| Formula | Case | Theory | Remark | Result |
|---|---|---|---|---|
| reaction Mo((CH3)3CN)2(N(CH3)2)2* → Mo(CH3C(CH2)(CH3)N)((CH3)3CN)(N(CH3)2)2* + H* on Mo(110) | - | rev-vdW-DF2 | this method missed its lab check | forward activation barrier from the adsorbed reactant 0.76 eV; transition-state energy relative to the gas-phase reactant -3.92 eV |
| RuF* → Ru* + F* on C-precovered Ru(0001) (3.9 C/nm²) | surface cell area 1.02 nm² | r2SCAN+rVV10//rev-vdW-DF2 | the same calculation in rev-vdW-DF2 missed its lab check on clean surfaces' barriers; the search may have missed a lower arrangement of the layer | forward activation barrier from the adsorbed reactant 1.09 eV; reverse barrier referenced to the products adsorbed separately 0.14 eV; E_TS(covered) − E_TS(clean), both relative to the gas phase 0.27 eV |